1. aluminum niobium oxide AlNbO<sub>4</sub> [Pbcn]: r2SCAN meta-GGA (remark: doubtful) mean electron mass 1.05 electron masses
2. AsNbO<sub>4</sub> [Pna2<sub>1</sub>], +0.8% [001] uniaxial strain: GLLB-SC mean electron mass 2.48 electron masses
3. titanium oxide TiO<sub>2</sub> [P3<sub>1</sub>21], -0.5% [0001] uniaxial strain: DFT (PBE) mean electron mass 1.20 electron masses [experiment: unstrained TiO2 (anatase, I41/amd): electron mass 1 m_e (smallest effective mass, slightly oxygen-deficient)]
4. ordered GaSe<sub>0.5</sub>S<sub>0.5</sub> [P-6m2], +2% [1-100] uniaxial strain: revPBE+D3(BJ) mean electron mass 0.16 electron masses
5. KScHf2O6 [Amm2], at 8 GPa: DFT (PBEsol) (remark: doubtful) mean electron mass 1.98 electron masses
6. ordered Cd<sub>0.5</sub>Zn<sub>0.5</sub>Te [P-4m2], +0.8% [001] uniaxial strain: DFT (PBEsol) mean electron mass 0.07 electron masses
7. SrPbHf2O6 [P4/mmm], on the lattice of SrPbTi2O6: optB88-vdW (remark: doubtful) mean electron mass 0.84 electron masses
8. ordered Zr<sub>0.75</sub>Hf<sub>0.25</sub>O<sub>2</sub> [Pmm2], +1% [001] uniaxial strain: r2SCAN meta-GGA mean electron mass 0.89 electron masses